{"formula": "TaPd3", "sg": "Pmmn", "case": "(100) surface, 9.1 Å film", "xc": "PET-OMAD-S (machine-learned potential)", "specific surface energy [J/m²]": 1.95}
{"formula": "TiV5", "sg": "No. 65", "case": "(100) face, 10.8 Å film", "xc": "hybrid DFT (HSE06)", "remark": "doubtful: it includes the strain energy of another functional's geometry", "specific surface energy [J/m²]": 2.48}
{"formula": "Ti2RhC", "sg": "No. 166", "case": "(11-20) face, 5.9 Å film", "xc": "SevenNet-0 (machine-learned potential)", "specific surface energy [J/m²]": 2.35}
{"formula": "Cu5Si", "sg": "No. 189", "case": "(10-10) face, 3.8 Å film", "xc": "DFT (PBEsol)", "specific surface energy [J/m²]": 1.80}
{"formula": "RbLi2F3", "sg": "No. 139", "case": "(100) face, 7.7 Å film", "xc": "DFT (PBEsol)", "specific surface energy [J/m²]": 0.41}
{"formula": "Pd4Ni5", "sg": "I4/mmm", "case": "(100) surface, 7.8 Å film", "xc": "DFT (r2SCAN)", "specific surface energy [J/m²]": 1.97}
{"formula": "Ni6Ga8Al", "sg": "No. 148", "case": "(0001) face, 9.7 Å film", "xc": "DFT (r2SCAN)", "specific surface energy [J/m²]": 1.59}
{"formula": "VOF", "sg": "No. 92", "case": "(001) face, 12.1 Å film", "xc": "DFT (PBEsol)", "specific surface energy [J/m²]": 1.29}